Task: estimate the DFT-r2SCAN result for NiGaV3Se8 (R3m).
Answer: largest spin moment within a sphere 1.54 μB